When hexagonal aluminum monoxycarbide [P-6m2] is calculated with DFT-r2SCAN, the energy of formation is -1.4 eV/atom. We ran SevenNet-l3i5 (machine-learned potential) on monoclinic Ni2PSbS2 [P2_1] and found that its bulk modulus is 83 GPa. We ran DFT-PBEsol on Sc substituting for Zr in C15 ZrMo2 [Fd-3m] (1 in 8) and found that its density of states within about 0.4 eV of the Fermi level is 0.666 states/eV per atom. We ran B3LYP on orthorhombic ZrPtSi [Pnma] and found that its calculated gap between filled and empty levels is 0.000 eV. We ran PET-OMat-S (machine-learned potential) on a neutral Ni-on-S antisite (next to 3 Ni) in PtNiS2 [R3m] (28-atom cell, from the pure elements) (remark: doubtful: it includes the strain energy of another functional's geometry) and found that its defect formation energy is 2.1 eV. We ran DFT (LDA) on a Ge-for-Ga substitution (GeGa) (site 1 of 3) in trigonal ScGa3Al2N6 [P3m1] (1 in 9) and found that its lattice constant a is 3.170 Å, its lattice constant c is 15.60 Å, its mean distance from the doped site to its 4 nearest neighbours is 1.884 Å and its change in volume per atom is 0.407 %. When a Sn-for-As substitution (SnAs) (site 2 of 3) in monoclinic In2Al3As5 [Cm] (1 in 15) is calculated with DFT-PBEsol (remark: doubtful), the substitution energy is 1.7 eV. When a (11-20)-oriented surface of hexagonal BaSn5 [P6/mmm] (10.7 Å film) is calculated with r²SCAN+rVV10, the work function is 3.9 eV.